First-principles data

With DFT-LDA, we obtain for the (11-20) surface of CdCN2 (space group R-3m) (15.9 Å film) an electron affinity of 3.2 eV. With DFT-LDA, we obtain for the Cd4 Mg1 Se1 Te4 (010) surface (space group Cm, #8) (film 9.1 angstroms in thickness) an electron affinity of 4.2 eV.